Simulation summary

Calculations on the aqueous equilibrium [In(SO4)(H2O)5]⁺ + SO4²⁻ ⇌ [In(SO4)2(H2O)4]⁻ + H2O (ligand, in any protonation state: sulfate) with PBE0-D3(BJ)/SMD//B3LYP-D4 with no outer waters (remark: the same calculation in ωB97M-V/SMD missed its lab check; the method's mean absolute error on like measurements is 8.8 log units) yield a lg K for complex formation at 25 °C of 13.8. With ωB97M-V/SMD//B3LYP-D4, we obtain for the first transition state in the aqueous oxidation of the Si-Ge bond of SiH3-GeH3 (a cluster model of SiGe) by H2O2 (3 further explicit waters, etchant at 1 mol/L, multistep oxidation; at this point: Si-O forms and 2 H transfers) a Wiberg index of the scissile Si–Ge bond to the leaving group of 0.94, an IAO charge on the central Si atom of 0.53 e, a q_IAO(leaving Ge) of 0.17 e and a Wiberg bond index of the forming Si–O bond of 0.26. With rev-vdW-DF2, we obtain for F adatom layer on the (0001) face of ruthenium (1.02 nm² cell) a work function at a coverage of 15.7 per nm² of 8.29 eV, an average net Bader charge on each adsorbate at 15.7 nm^-2 of -0.49 e, a work function at a coverage of 19.6 per nm² of 8.19 eV and an average net Bader charge on each adsorbate at 19.6 nm^-2 of -0.47 e. Calculations on AlH(CH3) adsorbed on IrAl(110) exposing both Al and Ir atoms with optB88-vdW//rev-vdW-DF2 (remark: the same calculation in rev-vdW-DF2 missed its lab check; a bond is so stretched that an adsorbate may be little more than its pieces) yield an E_form (ref. Al(s), CH4(g)) of -1.85 eV. With RPBE-D3//r2SCAN+rVV10, we obtain for GaEt3 adsorbed on hydroxylated monoclinic HfO2(-111), with 2.3 terminal OH, 2.3 bridging OH and 2.3 H2O per nm² (coverage 0.76 per nm², intact) (remark: not checked against measurements; a bond of the surface opens) a binding energy to the surface (negative if bound) of -0.96 eV. With r2SCAN+rVV10, we obtain for a C atom (in a molecule with no bond to the surface; bonded to 2 H and 2 C; C-C 1.49 to 1.52 Å) of intact adsorbed butanal on (101)-oriented α-cristobalite SiO2 with a single-silanol surface concentration of 4.9 × 10¹⁴ cm⁻² (coverage 0.61 per nm²) (remark: at best metastable, as a reacted form is lower) a C–H bond length of 1.10 Å and a height above the topmost non-hydrogen atom of the adsorbate-free surface of 1.9 Å. Calculations on fluorine incorporated in place of oxygen in an amorphous InGaZnO4 network quenched at 270 kelvin per picosecond (at an O site originally bonded to Ga at 1.82 Å, In at 2.13 Å, In at 2.18 Å, Fermi level at the conduction band minimum, against ½F2 and ½O2) with HISS (remark: a learned potential made the glass; not checked against measurements; one site in one model) yield an E_form, charge state +1 of -0.87 eV and an E_form, charge state -1 of -0.36 eV. Calculations on the reaction Co(acac)3(g) + Al(C2H5)3(g) → CoAl(s) + 15/2 C2H4(g) + 6 CO(g) + 3 H2(g) (acac: acetylacetonate) with rev-vdW-DF2 (remark: this method missed its lab check, putting depositions too far uphill) yield a reaction energy without zero-point or thermal corrections of 12.58 eV, a reaction free energy at 200 °C with each gas at 1 bar of 0.69 eV, a reaction free energy at 300 °C with each gas at 1 bar of -1.46 eV and a reaction free energy at 400 °C with each gas at 1 bar of -3.60 eV. Calculations on the reaction Ni(dmap)2* → Ni(dmap)* + dmap* on Si-terminated NiSi2(111) (dmap: 1-dimethylamino-2-propoxide) with r2SCAN+rVV10//rev-vdW-DF2 (remark: this method puts whole depositions too far uphill) yield a reaction energy at infinite separation of the adsorbed species of -3.60 eV. Calculations on an O atom (bonded to 2 Ga and 2 Zn; 3.01 Å from the defect) at interstitial H (charge -1; as a hydroxyl; nearest metals Zn at 2.4 Å, In at 2.7 Å, In at 2.8 Å, Ga at 2.8 Å and Ga at 3.0 Å) in amorphous In-Ga-Zn oxide (In:Ga:Zn = 1:3:2) with r2SCAN meta-GGA (remark: not checked against measurements; a learned potential made the glass; it may ionize in a larger cell; metals trap two of the electrons, and in HSE06 such forms are almost never as stable as charge +1; without the cell's charged background, about 0.2 eV higher per unit of positive charge; with the core hole its sign may differ) yield an initial-state ΔBE(O 1s) vs. the O mean in the defect-free film of 0.26 eV and an initial-state O 1s core-level binding energy shift relative to the same atom in the defect-free structure of 0.13 eV. With r2SCAN+rVV10//rev-vdW-DF2, we obtain for solid Sc(C5Me5)(C4H14NSi2)2 (C4H14NSi2 has SMILES C[SiH](C)[N-][SiH](C)C) (molecular crystal, space group P-1, 2 formula units per primitive cell, an ordered model of a disordered crystal) (remark: the same calculation in rev-vdW-DF2 missed its lab check on differences between like compounds) an E_sub (no ZPE or thermal corrections) of 136.4 kJ/mol and a sublimation enthalpy at 298 K from the static energy with a −2RT correction of 131.4 kJ/mol. Calculations on atomic O adsorbed on Ir(111), with a quarter layer of O in fcc hollows (2×2) (coverage 0.98 per nm²) with rev-vdW-DF2 yield a shortest O(adsorbate)-Ir(surface) bond length of 2.02 Å.